First-principles data

compound & space group & system & theory & remark & result \\
\hline
potassium hexafluorobromate & R-3m, No. 166 & electrons in the conduction band & r2SCAN + spin-orbit coupling & The electrons are so heavy that they may hop rather than move in bands, which the calculation assumes & 600 K Seebeck coefficient when doped to 1e+18 carriers per cubic centimeter -820 μV/K; 600 K Seebeck coefficient when doped to 1e+19 carriers per cubic centimeter -622 μV/K; 600 K Seebeck coefficient when doped to 1e+20 carriers per cubic centimeter -423 μV/K; 600 K Seebeck coefficient when doped to 1e+21 carriers per cubic centimeter -224 μV/K \\
SrAg2Te2 & P-3m1 & electrons & HSE06 + spin-orbit coupling & - & 600 K Seebeck coefficient when doped to 1e+18 carriers per cubic centimeter -337 μV/K; 600 K Seebeck coefficient when doped to 1e+19 carriers per cubic centimeter -157 μV/K; 600 K Seebeck coefficient when doped to 1e+20 carriers per cubic centimeter -52 μV/K \\